Simulation summary

formula & case & method & remark & result \\
\hline
clean Ir(111) & C atom (in C7H9Ru; bonded to 2 H and 2 C) of the adsorbed product of the step Ru(EtCp)2 → Ru(EtCp)* + EtCp*, coverage 0.98 per nm² & RPBE ΔSCF on r2SCAN+rVV10 geometries & not checked against measurements; the product may have lower forms & core-level C 1s binding-energy shift (relative to C bonded to 2 H and 2 C in gaseous Ru(EtCp)2, after adding the adsorbate-free surface's work function) -0.19 eV \\
α-quartz SiO2(10-10) with 7.6 vicinal OH/nm² & C atom (bonded to 3 H and Al; C-Al 1.95 Å) of intact adsorbed AlMe2Cl, coverage 0.76 per nm² & HSE06 ΔSCF on r2SCAN+rVV10 geometries & not checked against measurements & C 1s core-level shift (CLS) referenced to C coordinated by 3 H and Al in the free AlMe2Cl molecule -1.30 eV \\
hydroxylated wz-ZnO(0001) (5.6 μ-OH nm⁻²) & C atom (in C7H19N2Sn; bonded to 3 H and C; one of 2 alike) of the adsorbed product of the step O-H* + Sn(iPr)(NMe2)3 → O-Sn(iPr)(NMe2)2* + HNMe2, coverage 0.92 per nm² & HSE06 ΔSCF on r2SCAN+rVV10 geometries & not checked against measurements; the slab has an unscreened polarization field; the product may have lower forms & core-level C 1s binding-energy shift (relative to C bonded to 3 H and C in gaseous Sn(iPr)(NMe2)3) -1.51 eV \\
amorphous HfO2 with a surface fluorine density of 6.7 nm⁻² & C atom (bonded to H and 2 C) of intact adsorbed acetylacetone (enol), coverage 0.84 per nm² & HSE06 ΔSCF on r2SCAN+rVV10 geometries & not checked against measurements; one small patch, and a learned potential made the glass; the surface is metastable, as it has a lower form & ΔBE(C 1s) vs. C bonded to H and 2 C in Hacac(g) 0.89 eV \\
chlorinated α-Al2O3(0001) (5.1 terminal Cl/nm², 5.1 bridging OH/nm²) & C atom (in C2H5Zn; bonded to 2 H, C and Zn) of the adsorbed product of the step O-H* + ZnEt2 → O-ZnEt* + C2H6, coverage 0.73 per nm² & PBEsol ΔSCF on r2SCAN+rVV10 geometries & not checked against measurements; the product may have lower forms & carbon 1s core-level binding energy shift relative to C with 2 H, C and Zn neighbours in gaseous diethylzinc 0.07 eV \\
hydroxylated monoclinic ZrO2(-111), with 4.5 bridging OH per nm² & C atom (bonded to 2 H and 2 C; one of 2 alike) of intact adsorbed butanal, coverage 0.75 per nm² & r2SCAN ΔSCF on r2SCAN+rVV10 geometries & not checked against measurements; a bond of the surface opens & core-level C 1s binding-energy shift (relative to C bonded to 2 H and 2 C in gaseous butanal, a mean over 2 such atoms) -1.33 eV; initial-state part of the C 1s shift (relative to C bonded to 2 H and 2 C in gaseous butanal, a mean over 2 such atoms) -0.19 eV; final-state (screening) part of the C 1s shift (relative to C bonded to 2 H and 2 C in gaseous butanal, a mean over 2 such atoms) -1.14 eV \\
clean Ru(0001) & C atom (bonded to O and Cr, and to 3 Ru of the surface; one of 3 alike) of intact adsorbed Cr(CO)6, coverage 0.99 per nm² & r2SCAN ΔSCF on r2SCAN+rVV10 geometries & not checked against measurements; at best metastable, as a reacted form is lower & C 1s BE shift (adsorbate-free surface WF added, ref. C bound to O and Cr in Cr(CO)6 gas) -3.29 eV; initial-state part of the C 1s shift (relative to C bonded to O and Cr in gaseous Cr(CO)6, after adding the adsorbate-free surface's work function) -0.01 eV; final-state (screening) part of the C 1s shift (relative to C bonded to O and Cr in gaseous Cr(CO)6, after adding the adsorbate-free surface's work function) -3.28 eV \\
SiO2-covered 4H-SiC(1-100) & C atom (bonded to 1 C at 1.46 Å and 3 Si at 1.89 to 1.91 Å; bonded to the added C; 0.3 Å into the 4H-SiC from the interface) at interstitial C (charge -1; spin moment 1 μB; 1.1 Å into the amorphous SiO2 from the interface) in a stack & r2SCAN ΔSCF on HSE06 geometries & atoms' shifts narrowly missed their lab check; one small model of the interface; the mean of any spin-split line; includes a wider rearrangement of the stack; atoms move off their sites & C 1s binding energy shift with respect to the same atom without the defect -1.17 eV \\